Computed values

the AgCuNiSn (010) surface in Ama2, No. 40 (film thickness 4.5 Å) was studied in HSEsol, where its density of states within about 0.2 eV of the Fermi level equals 0.305 states/eV per atom.
Within r²SCAN, Sc5Bi in Cmmm, No. 65 is found to have a density of states within about 0.2 eV of the Fermi level of 1.529 states/eV per atom.